Within vdW-DF3-opt2, a (10-11)-oriented surface of SrOs2O6 (P-31m, #162) (6.8 Å thick) is found to have an ionization energy of 4.2 eV.
Within r2SCAN meta-GGA, a neutral iridium-site vacancy (V(Ir)) in LaIrAl6 (P4/mmm, #123) (supercell size: 32 atoms) is found to have a mean radial shift ⟨Δr⟩ of the defect's first neighbours (negative if inward) of 0.007 Å and a displacement d_max of the most displaced host atom of 0.093 Å.